[HSE06 on r²SCAN geometries] amorphous In2O3, O atom (bonded to 3 In; 2.58 Å from the defect) at an O vacancy holding one H (charge +1; as H on metal; the missing O was bonded to 4 In; nearest metals In at 2.3 Å, In at 2.4 Å, In at 2.5 Å, In at 2.5 Å and In at 3.0 Å) (remark: such values missed their lab check; a learned potential made the glass): ¹⁷O NMR quadrupolar coupling parameter C_Q = 4.95 MHz
[r2SCAN meta-GGA] amorphous InGaZnO_x (In/Ga/Zn molar ratio 3/2/1), O atom (bonded to 3 In; 2.36 Å from the defect) at interstitial H (charge -1; as a hydroxyl; nearest metals Ga at 2.4 Å, In at 2.5 Å, In at 2.8 Å, In at 3.0 Å and In at 3.6 Å) (remark: such values missed their lab check; a learned potential made the glass; it may ionize in a larger cell; metals trap two of the electrons, and in HSE06 such forms are almost never as stable as charge +1): ¹⁷O NMR quadrupolar coupling parameter C_Q = 4.98 MHz, EFG asymmetry parameter η = 0.31